Compound & Case & Method & Remark & Switching barrier E$_{b}$ [meV per formula unit] & Relative energy of the reversed state (initial state = 0, dopants not redistributed) [meV per formula unit] & P$_{s}$ along c (ΔP/2) [μC/cm²] \\
\hline
polar orthorhombic HfO$_{2}$ with Ce substituting for 6.25% of the cations & (001)-oriented film at +3% epitaxial strain, biaxial, one Hf$_{30}$Ce$_{2}$O$_{64}$ special quasirandom structure, uniform switching through the Pbcm phase, oxygen ions passing through the cation planes & r2SCAN meta-GGA & not checked against measurements & 198.2 & -0.1 & 78.6 \\